Crystal, Symmetry, System, Method, Remark, Result
quartz (silica), P3221, "Li–vacancy complex (Li_i–V_Si), charge -2, spin 1/2, about C1 symmetry, nucleus: O with 2 Si at 1.61 to 1.64 Å, 2.62 Å from the atom with the most spin", r2SCAN on HSE06 geometries, "HSE06, which gave the structure, may spread the hole too far; in a test radical the isotropic part was over 25% off the all-electron value", a_iso(¹⁷O) -14.0 MHz; anisotropic ¹⁷O hyperfine coupling constant b (A∥ = a + 2b) -2.81 MHz
monoclinic hafnium oxide, -, "Co substitutional on Hf (CoHf), charge -2, spin 3/2, about C1 symmetry, nucleus: O with 3 Hf at 2.09 to 2.20 Å and 1 Co at 2.27 Å, 2.27 Å from the atom with the most spin", PBEsol on HSE06 geometries, -, a_iso(¹⁷O) -9.69 MHz; anisotropic ¹⁷O hyperfine coupling constant b (A∥ = a + 2b) -3.10 MHz; oxygen-17 quadrupole coupling constant (QCC) 0.50 MHz; spin-up minus spin-down electron count in the atom's Voronoi cell 0.047 electrons
alpha-Al2O3, R-3c, "Cl on O's site next to a vacancy of O, charge 0, spin 1/2, about C1 symmetry, nucleus: O with 3 Al at 1.78 to 1.86 Å, 2.56 Å from the atom with the most spin", r2SCAN on HSE06 geometries, in a test radical the isotropic part was over 25% off the all-electron value, a_iso(¹⁷O) -77.0 MHz; anisotropic ¹⁷O hyperfine coupling constant b (A∥ = a + 2b) -7.80 MHz